First-principles data

formula  symmetry  system  method  remark  formation energy from the elements [eV/atom]
CNNbTa  No. 156  -  RPBE  doubtful: it includes the strain energy of another functional's geometry  -0.74
HfN3VZr  No. 156  -  DFT (PBE)  doubtful  -1.45
MnNiP  No. 189  -  MACE-MPA-0 (machine-learned potential)  -  -0.58
HfNiZn5  No. 123  -  DFT (PBEsol)  -  -0.19
CCa2Hg2Te  No. 174  -  r²SCAN+rVV10  doubtful: it includes the strain energy of another functional's geometry  -0.06
Be4CdS3Se2  No. 160  -  DFT (PBEsol)  -  -0.80
HgPbSTe  No. 160  -  DFT (PBEsol)  doubtful: it includes the strain energy of another functional's geometry  -0.12
BiO6Pb2Ta  No. 25  -  DFT (PBE)  doubtful: it includes the strain energy of another functional's geometry  -1.70
Sr2RuFeO6  P4/mmm  -  DFT (PBEsol)  -  -2.00
Ge2MgO3  No. 99  -  DFT (r2SCAN)  doubtful: it includes the strain energy of another functional's geometry  -1.55
Cd5HgSTe5  No. 8  -  DFT (PBEsol)  -  -0.36
In4SSe2Te  No. 156  -  PBE+D3  doubtful: it includes the strain energy of another functional's geometry  -0.50
MoS6TaW  -  two-dimensional crystal  PET-OMat-S (machine-learned potential)  -  -0.93
Ge2SbScTe5  No. 156  -  DFT (LDA)  doubtful: it includes the strain energy of another functional's geometry  -0.39
silver tetrafluoroborate (AgBF4)  No. 63  -  DFT (PBE)  -  -2.29
ZnGeN2  R3m  -  SCAN  doubtful: it includes the strain energy of another functional's geometry  -0.11
Bi4Cu7Mn  No. 38  -  SevenNet-l3i5 (machine-learned potential)  doubtful: it relaxed to a cell whose proportions differ from the given one's by over 8%  0.12
Ni2Bi3  P-3m1  -  PET-OMat-S (machine-learned potential)  -  0.15
O6Pb2SnTi  No. 38  -  DFT (PBEsol)  -  -1.95
CHfPbSn  No. 156  -  MACE-MPA-0 (machine-learned potential)  -  0.66
Ga2SeTe  No. 187  -  DFT (LDA)  -  -0.42
B2NP  No. 156  -  DFT (PBE)  -  -0.25
Br3Cl3CrMn  No. 146  -  DFT (LDA)  doubtful: it includes the strain energy of another functional's geometry  -0.74
Pb9Si3Sn4  No. 156  -  PET-MAD-S 1.6 (machine-learned potential)  -  0.26